hydroxylated monoclinic ZrO2(001), with 7.5 bridging OH per nm², band of the bend of OH bonded to two Zr (the higher in wavenumber of 2 such; 3 modes per cell) at the reacting site after the step O-H* + SiMe3(NMe2) → O-SiMe3* + HNMe2, 1.1 nm² cell; rev-vdW-DF2 (remark: such values missed their lab check in r2SCAN+rVV10; the product may have lower forms); intensity-weighted mean harmonic frequency: 1077 cm-1
Ir(111) (clean), band of the bend of CH bonded to two C and Co (the 6th highest in wavenumber of 6 such; 4 modes per cell) at the reacting site after the step CoCp(CO)2 → Co(C5H5)(CO)* + CO*, in-plane cell area of 1.0 nm²; PBEsol (remark: such values missed their lab check in r2SCAN+rVV10; the product may have lower forms); intensity-weighted mean harmonic frequency: 821 cm-1
bare Ru(0001), band of the symmetric Ru-C stretch of CH3 bonded to three Ru (3 modes per cell) at the reacting site after the step AlMe2* → AlMe* + Me* (earlier: AlMe3 monomer dissociates at its bond to Me), 1.0 nm² cell; PBEsol (remark: such values missed their lab check in r2SCAN+rVV10; one Me had left the Al atom beforehand, which the equation doesn't show; the product may have lower forms); intensity-weighted mean harmonic frequency: 408 cm-1
H:Si₀.₅Ge₀.₅(100)-2×1 with both atoms of every dimer singly H-terminated, band of the N-C stretch of CH3 bonded to N (mixed with the C-C stretch of CH3 bonded to C; 3 modes per cell) at the reacting site after the step Si-H* + Hf(NEtMe)4 → Si-Hf(NEtMe)3* + HNEtMe, in-plane cell area of 1.2 nm²; PBEsol (remark: one random arrangement of the alloy; the product may have lower forms); intensity-weighted mean harmonic frequency: 980 cm-1
4H-carborundum, magnesium dopant on a silicon site paired with a vanadium dopant on a silicon site, 4H polytype, charge 0, Cs symmetry, local vibrational mode: the highest of 3, mostly of atoms other than the defect's Mg, in a phonon gap; HSE06 at r²SCAN's lattice (remark: its lab check passed, but had no case like this); harmonic frequency calculated in the 96-atom host supercell with one k-point: 702 cm-1
α-cristobalite SiO₂(101) surface with 4.9 single silanol groups per nm², band of the O-H stretch of weakly hydrogen-bonded OH bonded to Si (2 modes per cell) at the reacting site before the step O-Ru(C5H5)* + HCOOH → O-Ru(O2CH)* + CpH (earlier: RuCp2 binds at O-H and loses Cp as CpH), in-plane cell area of 1.6 nm²; rev-vdW-DF2 (remark: such values missed their lab check in r2SCAN+rVV10); intensity-weighted mean harmonic frequency: 3526 cm-1
H/Ge(111) at 1 ML coverage (one H atop each surface Ge), band of the Ge-H stretch of GeH bonded to three Ge (the lower in wavenumber of 2 such; 2 modes per cell) at the reacting site after the step Ge-H* + SiMe3(NMe2) → Ge-SiMe3* + HNMe2, in-plane cell area of 1.2 nm²; r²SCAN+rVV10 (remark: the product may have lower forms); intensity-weighted mean harmonic frequency: 2028 cm-1; fundamental frequency in the Morse oscillator model: 1945 cm-1; harmonic vibrational frequency upon H-to-D isotopic substitution: 1443 cm-1
β-Si₃N₄(101̄0) surface terminated with 4.5 NH₂ and 4.5 NH per nm², band of the antisymmetric Si-N stretch of NH bonded to two Si (one mode per cell) at the reacting site after the step N-H* + SiMe3(NMe2) → N-SiMe3* + HNMe2, in-plane cell area of 1.3 nm²; rev-vdW-DF2 (remark: such values missed their lab check in r2SCAN+rVV10; the product may have lower forms); harmonic vibrational frequency: 916 cm-1
otherwise H-covered Si(110), band of the scissor of GeH2 bonded to Ge and Si (one mode per cell) at the reacting site after the step Ge2H6(g) → Ge2H5* + H* (at two bonded surface atoms (bare Si and bare Si)), 1.3 nm² cell; rev-vdW-DF2 (remark: the product may have lower forms); harmonic vibrational frequency: 820 cm-1
wurtzite gallium(III) nitride (P6₃mc), scandium–nitrogen defect pair (Sc(Ga)–Nᵢ), charge +2, Cs symmetry, local vibrational mode: the highest of 3, mainly a stretch of N-N; PBEsol at r²SCAN's lattice; harmonic frequency: 1789 cm-1
monoclinic HfO2 (P21/c), Si on Hf's site next to Zr on Hf's site, charge -1, C1 symmetry, local vibrational mode: the 2nd highest of 2, mainly a stretch of O-Si; PBEsol at r²SCAN's lattice (remark: its lab check passed, but had no case like this; may lie within the host's longitudinal optical band); harmonic frequency: 793 cm-1
(OH + H)/AlN(101̄0) at full coverage (one OH atop each surface Al, one H atop each surface N), band of the bend of OH bonded to Al (mixed with the Al-O stretch of OH bonded to Al; 3 modes per cell) at the reacting site before the step O-H* + Hf(NMe2)4 → O-Hf(NMe2)3* + HNMe2, in-plane cell area of 0.9 nm²; PBEsol; intensity-weighted mean harmonic frequency: 834 cm-1